Simulation summary

Task: estimate the ωB97X-D3(BJ) result for the TS of the protolysis SiHCl(OCH<sub>3</sub>)<sub>2</sub>(g) + CH<sub>3</sub>OH(g) → SiH(OCH<sub>3</sub>)<sub>3</sub>(g) + HCl(g) (singlet-state reaction).
Answer: Si-Cl distance (breaking bond) 2.51 Å, Si-Cl Mayer bond order (breaking bond) 0.57, H-O distance (breaking bond) 1.01 Å, H-O Mayer bond order (breaking bond) 0.77, Si-O distance (forming bond) 1.81 Å and Si-O Mayer bond order (forming bond) 0.73